First-principles data

bare Mo(110) surface, surface Mo atom (bonded to 10 Mo, and to Cl and Ti of the adsorbate; level with the adsorbate-free surface's top heavy atom; one of 4 alike) beside reacted TiCl4 (split into Cl2Ti (on Mo) and 2 × Cl (on Mo)), coverage 0.89 per nm²; r2SCAN on r2SCAN+rVV10 geometries (remark: other products may be lower); Bader charge of Mo (ground state) 0.00 e; Bader charge of Mo (with the core hole, counting its charge) -0.44 e; range of the initial-state Mo 3d5/2 shifts over the like atoms (highest less lowest) 0.30 eV
amorphous Ti35Al15N50 with one Ti atom replaced by Mo, mean over sites; r2SCAN (remark: a learned potential made the glass); Bader charge of Mo 1.28 e; Bader volume of Mo 13.9 Å³; magnetic moment of Mo 0.2 μB; distance from Mo to its nearest atom 2.04 Å
single Mo impurity atom in fluorosilicate glass (FSG) (SiOF) with 7% F, charge +1, mean over cells; r2SCAN (remark: the glass is a bond-switching model); Bader charge of Mo (at the start of migration) 0.90 e; net spin moment (at the start of migration) 5 μB; distance from Mo to its nearest atom (at the start of migration) 2.26 Å; strain energy of the glass (at the start of migration) 0.47 eV
clean m-ZrO2(-111), Mo atom (in ClMoO2; bonded to 2 O and Cl, and to 2 O of the surface) of the adsorbed product of the step MoO2Cl2 → MoO2Cl* + Cl*, coverage 0.75 per nm²; r2SCAN on r2SCAN+rVV10 geometries (remark: the product may have lower forms); Bader charge of Mo (ground state) 2.60 e
additional molybdenum atom in the amorphous Al2O3 matrix, charge 0, mean over cells' lowest sites; r2SCAN (remark: a learned potential made the glass); Bader charge of Mo 0.47 e; net spin moment 3.5 μB
tetragonal TiAl3 (titanium trialuminide) (I4/mmm), Mo on the Ti site (Mo(Ti)); r2SCAN; Bader charge of Mo -1.85 e; magnetic moment of Mo 0.0 μB; relaxation volume -4.4 Å³; shortest Mo-Al distance 2.69 Å
an extra Mo atom in amorphous InGaZnO4, charge +5, mean over cells; r2SCAN (remark: a learned potential made the glass; charge or spin leaves the guest in some cells); Bader charge of Mo (at the start of migration) 2.79 e; net spin moment (at the start of migration) 1 μB; distance from Mo to its nearest atom (at the start of migration) 1.73 Å; strain energy of the glass (at the start of migration) 12.73 eV
α-cristobalite SiO2(101) surface with 4.9 single silanol groups per nm², Mo atom (in Cl4Mo; bonded to 4 Cl, and to O of the surface) of the adsorbed product of the step O-H* + MoCl5 → O-MoCl4* + HCl, coverage 0.61 per nm²; r2SCAN on r2SCAN+rVV10 geometries (remark: the product may have lower forms; less sure, as electrons probably drifted into a level that the hole pulls down); Bader charge of Mo (with the core hole, counting its charge) 1.87 e; local spin moment of Mo (with the core hole) 0.71 μB; adsorbate's gain of Bader electrons with the core hole (which overstates the charge transfer) 0.37
hexagonal titanium aluminum nitride (Ti2AlN) (P63/mmc), vacancy-assisted Mo migration, on Al's site, paired with a vacancy of Al; r2SCAN; Bader charge of Mo (in the lowest state) -1.64 e; magnetic moment of Mo (in the lowest state) 0.02 μB; relaxation volume (in the lowest state) -0.3 Å³; shortest Mo-Ti distance (in the lowest state) 2.80 Å; shortest Mo-Al distance (in the lowest state) 2.92 Å
unfunctionalized (0001) face of hexagonal La2O3, Mo atom (in ClMoO2; bonded to 2 O and Cl, and to 2 O of the surface) of the adsorbed product of the step MoO2Cl2 → MoO2Cl* + Cl*, coverage 0.83 per nm²; r2SCAN on r2SCAN+rVV10 geometries (remark: the product may have lower forms); Bader charge of Mo (ground state) 2.61 e
fluorinated monoclinic HfO2(-111) surface (18.3 F/nm²), Mo atom (bonded to 2 O and 2 Cl, and to F of the surface) of intact adsorbed MoO2Cl2, coverage 0.76 per nm²; r2SCAN on r2SCAN+rVV10 geometries (remark: the surface is metastable, as it has a lower form; a bond of the surface opens); Bader charge of Mo (ground state) 2.51 e
Mo on Ti's site in amorphous Ti38B25N37, mean over sites; r2SCAN (remark: a learned potential made the glass); Bader charge of Mo 1.11 e; Bader volume of Mo 13.7 Å³; magnetic moment of Mo 0.0 μB; distance from Mo to its nearest atom 2.07 Å
single Mo atom on suspended monolayer h-BN with a B monovacancy, 6% biaxial tension applied, where it lands; r2SCAN+rVV10; Bader charge of Mo 1.48 e; Hirshfeld moment of Mo 2.55 μB; net spin moment 3 μB; shortest Mo-N distance 1.96 Å
an extra Mo atom in amorphous La2O3, charge +6, mean over cells' lowest sites; r2SCAN (remark: a learned potential made the glass); Bader charge of Mo 2.81 e; net spin moment 0 μB
additional molybdenum atom in the amorphous HfSiO4 matrix, charge +2, mean over cells; r2SCAN (remark: a learned potential made the glass); Bader charge of Mo (at the start of migration) 1.47 e; net spin moment (at the start of migration) 4 μB; distance from Mo to its nearest atom (at the start of migration) 2.12 Å; strain energy of the glass (at the start of migration) 2.02 eV
an extra Mo atom in amorphous W39Si23N38, relaxed from the largest voids, mean over sites; r2SCAN (remark: a learned potential made the glass); Bader charge of Mo (at rest) 0.96 e; Bader volume of Mo (at rest) 14.2 Å³; magnetic moment of Mo (at rest) 0.0 μB; distance from Mo to its nearest atom (at rest) 2.08 Å